Simulation summary

Crystal	Symmetry	Case	Method	Remark	Result
interstitial H in amorphous Ga-Zn oxide (Ga:Zn = 1:5)	-	charge -1, as a hydroxyl whose O is bonded to Zn at 2.16 Å, Zn at 2.19 Å, Zn at 2.19 Å, with the next O 2.1 Å from H	DFT-r2SCAN	a learned potential made the glass; this method's wavenumbers just missed their lab check	harmonic O–H stretch wavenumber 3609 cm⁻¹; d_O-H 0.974 Å; QTAIM charge of H 0.59 e
beta-Si3N4	-	Hf_Si–C_Si center, charge 0, C1 but nearly Cs symmetry, local vibrational mode: the 2nd highest of 2	DFT-r2SCAN	may lie within the host's longitudinal optical band	¹²C→¹³C isotope shift of the harmonic frequency for the defect's C atom -23.8 cm⁻¹
normal-density amorphous SiO2 generated by bond switching	-	one triplet O2 molecule, single-cell bottleneck, ring: 7 Si + 7 O, centre to nearest atom of unperturbed glass: 2.44 Å, shortest contact: O–O 2.51 Å	r²SCAN+rVV10	this method missed its lab check on average over such films; the glass is a bond-switching model; the search can miss sites where the gas takes an electron or reacts	energy barrier for permeation from the gas phase to the highest saddle point on the most favourable path through the glass 0.23 eV; diffusion activation energy ED (maximum along the most favourable pathway through the glass, measured from the most stable site) 0.55 eV; zero-point contribution to the permeation barrier 0.05 eV
H_i in amorphous InGaZnO4 with a low mass density of 4.75 g/cm³	-	total charge -1, r(In–H) = 1.72 Å, r(H···O) = 2.78 Å to the nearest O	DFT-r2SCAN	a learned potential made the glass; this method's wavenumbers just missed their lab check	wavenumber of the stiffest harmonic H mode 1806 cm⁻¹; QTAIM charge of H -0.33 e
wurtzite ZnO with uncompensated vacancies on 2.08% of the O sites	-	stress-free, Zn48O47 cell	DFT-HSE06	this method missed its lab check	calculated band gap (counting any defect levels) 2.16 eV
gaseous InH2I	-	-	PBE0-D3(BJ)	-	In-H bond length (central atom to ligand) 1.709 Å; In-I bond length (central atom to ligand) 2.674 Å; IAO atomic charge at the In centre 0.58 e; net Bader charge on the In center 1.13 e
amorphous In-Ga-Zn oxide (In:Ga:Zn = 1:2:1)	-	O atom (bonded to 2 Ga and 2 Zn at 1.87 to 2.15 Å), defect-free, quenched sample 4	LAK on r²SCAN geometries	such values missed their lab check; a learned potential made the glass	¹⁷O NMR quadrupolar coupling parameter C_Q -3.66 MHz
m-HfO2	-	Mn_Hf, charge -2, spin 5/2, about C1 symmetry, nucleus: O with 2 Hf at 1.96 to 2.05 Å and 1 Mn at 2.09 Å, 2.09 Å from the atom with the most spin	r²SCAN on HSE06 geometries	-	¹⁷O nuclear quadrupole coupling e²Qq/h 0.39 MHz; N↑ − N↓ in the atom's Voronoi cell 0.058 electrons
(110) surface of molybdenum with a 2×1 superstructure of oxygen in threefold hollows at half-monolayer coverage	-	W atom (in C5O5W; bonded to 5 C, and to O of the surface) of reacted W(CO)6 (split into C5O5W (on Mo and O) and CO (on Mo)), θ = 0.89 nm⁻²	r²SCAN+rVV10	other products may be lower	smallest bonded W–C distance 1.99 Å; d_max(W–C) 2.09 Å; bond length between adsorbate W and surface O 2.18 Å; vertical position with respect to the top non-H surface atom prior to adsorption 1.9 Å
AlRu	Pm-3m	under uniaxial tension along [110], all other stress components relaxed	DFT-r2SCAN	run without spin, though a magnetic state lies lower at the highest stress	min. phonon freq. (15% tensile strain, small-supercell q-points, excl. Γ acoustic modes, imaginary if < 0) 1.37 THz
In on free-standing 1L h-BN with a V_B under +2% biaxial strain (tensile)	-	-	HSE06+rVV10 on r²SCAN+rVV10 geometries	not checked against measurements	activation energy for penetration of the sheet from the site where it lands 0.63 eV
gas-phase dissociation SiCl3(Me-amd) → SiCl3 + Me-amd	-	Me-amd: N,N'-dimethylacetamidinato	ωB97M-V//ωB97X-D3(BJ)	not checked against measurements	dissociation energy at 0 K 4.41 eV
gaseous Sb(OH)	-	name: hydroxoantimony	B2GP-PLYP-D3(BJ)//ωB97X-D3(BJ)	not checked against measurements	vertical ionization potential 8.00 eV; AIE 7.92 eV; vertical EA 0.89 eV; adiabatic EA 1.00 eV; VDE (anion) 1.05 eV
pyridine adsorbed on Si(100)-(2×1), with one H on each dimer atom	-	molecular adsorption, coverage 0.85 nm⁻²	HSE06-D3//r²SCAN+rVV10	not checked against measurements	ΔE_ads (negative means binding) -0.34 eV
amorphous In-Ga oxide (In:Ga = 3:1)	-	O atom (bonded to 3 In and 1 Ga at 1.87 to 2.32 Å), defect-free, quenched sample 4	r²SCAN with semicore states	such values missed their lab check; a learned potential made the glass	¹⁷O NMR quadrupolar coupling parameter C_Q 2.12 MHz
fcc Ir(111)–fcc Ir(111) contact with a bcc Mo(110) interlayer 4 monolayers thick	-	layers named in order from the bottom, domain matching 15:14:15 in surface cells, strain within 1.4%, close-packed rows offset in azimuth by 11° then 11° relative to the preceding layer, two leads crystallographically aligned	LAK + Landauer transport	the same calculation in r2SCAN missed its lab check on sharp joins of pure metals; an idealized interface	specific resistance (resistance × area) 1.81 fΩ m²; average probability of electron reflection 77.0 %; Landauer conductance per unit area 0.4263 ×10¹⁵ S/m²